Calculated properties

- gas-phase DEA reaction IrCl(CO)<sub>2</sub> + e⁻ → Ir(CO)<sub>2</sub> + Cl⁻: B2GP-PLYP-D3(BJ)//ωB97X-D3(BJ) (remark: not checked against measurements) 0 K thermochemical limit for the reaction 0.47 eV
- gas-phase dissociative ionization e⁻ + Pd(PMe3) → Pd⁺ + PMe3 + 2 e⁻: ωB97M-V//ωB97X-D3(BJ) (remark: not checked against measurements; unsure, as CCSD(T) disagrees) 0 K thermochemical limit for the reaction 10.01 eV
- gas-phase dissociative electron attachment e⁻ + Ti(MeCp)I3 → Ti(MeCp)I2⁻ + I: PBE0-D3(BJ)//ωB97X-D3(BJ) (remark: not checked against measurements) 0 K thermochemical limit for the reaction 0.42 eV
- the gas-phase dissociative ionization e⁻ + AlMe(NMe2)2 → Al(NMe2)2 + CH3⁺ + 2 e⁻: r²SCAN-D4//ωB97X-D3(BJ) (remark: not checked against measurements) 0 K thermochemical limit for the reaction 13.45 eV
- the gas-phase dissociative ionization e⁻ + WSCl3 → WCl3 + S⁺ + 2 e⁻: r²SCAN-D4//ωB97X-D3(BJ) (remark: not checked against measurements) 0 K thermochemical limit for the reaction 15.54 eV
- ionizing electron–Au(N<sub>2</sub>) collision yielding N<sub>2</sub>⁺ + Au + 2e in the gas phase: PBE0-D3(BJ)//ωB97X-D3(BJ) (remark: not checked against measurements) 0 K thermochemical limit for the reaction 15.77 eV
- the gas-phase dissociative electron attachment e⁻ + GaHMeCl → GaHCl + CH3⁻: r²SCAN-D4//ωB97X-D3(BJ) (remark: not checked against measurements) 0 K thermochemical limit for the reaction 3.07 eV
- gas-phase DEA reaction RuH<sub>2</sub>(CO)<sub>4</sub> + e⁻ → RuH(CO)<sub>4</sub> + H⁻: r²SCAN-D4//ωB97X-D3(BJ) (remark: not checked against measurements) 0 K thermochemical limit for the reaction 2.28 eV